{"formula": "Rh2Pt4Sb", "sg": "C2/m", "xc": "r2SCAN", "average volume per atom [Å³/atom]": 15.5}
{"formula": "Y6Ge2As3Te", "sg": "C2/m", "xc": "r2SCAN+rVV10", "average volume per atom [Å³/atom]": 25.4}
{"formula": "Na3Dy2YTe6", "sg": "C2/m", "xc": "r2SCAN+rVV10", "average volume per atom [Å³/atom]": 31.0}
{"formula": "Mn3FePd12", "sg": "P4/mmm", "xc": "r2SCAN", "average volume per atom [Å³/atom]": 14.7}
{"formula": "Rb2AcUS4", "sg": "P2/m", "xc": "r2SCAN+rVV10", "average volume per atom [Å³/atom]": 30.6}
{"formula": "BaBeUN3", "sg": "P21/m", "xc": "r2SCAN", "average volume per atom [Å³/atom]": 15.7}
{"formula": "La2MnScS6", "sg": "P21/c", "xc": "r2SCAN", "average volume per atom [Å³/atom]": 22.0}
{"formula": "C22H32MnN12O10", "sg": "P-1", "xc": "r2SCAN+rVV10", "average volume per atom [Å³/atom]": 8.7}